DFT results

Calculations on the dissociation of adsorbed SiClI into adsorbed SiI and Cl on Mo/Si-terminated tetragonal MoSi$_2$(110) with rev-vdW-DF2 yield a Cl-Si distance in the transition state (breaking bond) of 4.33 Å, a magnitude of the transition state's imaginary frequency (rigid slab) of 51 cm-1, a net Bader charge on the adsorbate in the transition state of -0.87 e and a zero-point correction to the forward barrier of -0.01 eV.